1. amorphous SiO2 with 4.1 OH per nm², etch step (*O)3SiF + HF(g) + H2O(g) → (*O)2SiF2 + *OH + H2O(g) (HF breaking the Si-O back bond, with H2O as the proton's relay), at a site where one Si atom starts bonded to F at 1.59, O at 1.60, O at 1.62, O at 1.63 Å, 1.45 nm² cell: RPBE//r2SCAN+rVV10 (remark: not checked against measurements; one patch of a glass that a learned potential made; one site of one small amorphous model; the reference surface relaxed to a lower form; the surface is metastable, as it has a lower form) co-adsorption energy of both molecules before reaction (negative if bound) -0.75 eV, reaction energy (from the separated reactants to the separated products) -0.64 eV, reaction energy (from the separated reactants to the separated products, at the best site found) -1.30 eV, reaction energy (from the separated reactants to the adsorbed products, before desorption) -0.87 eV
2. β-Si3N4(0001) with 6.0 NH2 and 6.0 NH per nm², reaction N-Hf(NMe2)3* + NH3 + NH3 → N-Hf(NH2)(NMe2)2* + HNMe2 + NH3 (co-reactant's ligand exchange; following N-H* + Hf(NMe2)4 → N-Hf(NMe2)3* + HNMe2; the grafted Hf is bonded to one NH and one NH2 of the surface), 1.50 nm² cell: RPBE//r2SCAN+rVV10 (remark: not checked against measurements) co-adsorption energy of both molecules before reaction (negative if bound) -0.35 eV, reaction energy (from the separated reactants to the separated products) -0.51 eV, reaction energy (from the separated reactants to the separated products, at the best site found) -0.39 eV, reaction energy (from the separated reactants to the adsorbed products, before desorption) 0.28 eV, desorption energy of both gaseous products -0.79 eV